{"formula": "Ag8Cu", "sg": "P-31m", "xc": "HSE03", "DOS near E_F (about ±0.2 eV) [states/eV per atom]": 0.215}
{"formula": "AuNb (100) surface", "sg": "Cmme", "case": "t_film = 5.4 Å", "xc": "DFT-PBEsol", "DOS near E_F (about ±0.2 eV) [states/eV per atom]": 0.776}